According to MACE-MPA-0 (machine-learned potential), the Hf_{Zr} defect (site 1 of 2) in zirconium nitride (Zr3N2) (#12) (substitution level 1/21) has an energy of substitution of -0.07 eV.